Simulation summary

| Compound | Symmetry | Method | Wavenumber of the lowest-lying optical phonon at the Brillouin zone centre (negative if imaginary) [cm^-1] |
|---|---|---|---|
| ReNb2ZrS8 | No. 156 | rVV10 | 14.43 |